Computed values

At the r2SCAN ΔSCF on r2SCAN+rVV10 geometries level, a Ta atom (in C16H40N4Ta, which has no bond to the surface; bonded to 4 N) of reacted Ta(NtBu)(NEt2)3 (turned into C16H40N4Ta (with H from the slab, with no bond to the surface)) on OH/NH-terminated β-Si$_{3}$N$_{4}$(0001) with 6.0 OH nm⁻² and 6.0 NH nm⁻² (at a coverage of 0.67/nm²) (remark: not checked against measurements; the surface is metastable, as it has a lower form; other products may be lower; less sure for a transition metal in a compound) shows a core-level Ta 4f7/2 binding-energy shift (relative to Ta bonded to 4 N in gaseous Ta(NtBu)(NEt2)3) of 1.33 eV, an initial-state part of the Ta 4f7/2 shift (relative to Ta bonded to 4 N in gaseous Ta(NtBu)(NEt2)3) of 1.97 eV and a final-state (screening) part of the Ta 4f7/2 shift (relative to Ta bonded to 4 N in gaseous Ta(NtBu)(NEt2)3) of -0.64 eV.
According to RPBE ΔSCF on r2SCAN+rVV10 geometries, a surface Ta atom (bonded to 5 N, and to F of the adsorbate; 0.7 Å below the adsorbate-free surface's top heavy atom) beside intact adsorbed CHF3 on clean, distorted cubic TaN(100) surface (at a coverage of 0.65/nm²) (remark: its lab check passed, but had no case like this; the thin slab distorts; the surface is metastable, as it has a lower form; the slab is probably too thin, so it may be 0.4 eV off) has a XPS chemical shift of Ta 4f7/2 from the substrate component of -0.13 eV.
According to r2SCAN ΔSCF on r2SCAN+rVV10 geometries, a surface Ta atom (bonded to 5 O, and to Cl of the adsorbate; 1.9 Å below the adsorbate-free surface's top heavy atom) beside reacted HCl (split into Cl (on Ta) and H (on O)) on amorphous Ta2O5 with 4.7 OH per nm² (coverage 0.79 per nm²) (remark: its lab check passed, but had no case like this; one small patch, and a learned potential made the glass; the surface is metastable, as it has a lower form; other products may be lower; less sure for a transition metal in a compound) has a XPS chemical shift of Ta 4f7/2 from the substrate component of 0.04 eV, a Ta 4f7/2 BE shift from the substrate line (initial-state part only) of -0.08 eV and a Ta 4f7/2 final-state shift vs. the substrate line of 0.12 eV.
According to HSE06 ΔSCF on r2SCAN+rVV10 geometries, a Ta atom (in a molecule with no bond to the surface; bonded to 5 N) of intact adsorbed Ta(NMe2)5 on hydrogen-passivated Si(100)-2×1 surface with a single H on every dimer atom (at a coverage of 0.85/nm²) (remark: not checked against measurements; less sure for a transition metal in a compound) has a Ta 4f7/2 core-level binding-energy shift relative to Ta with 5 N neighbours in gaseous PDMAT of -0.72 eV.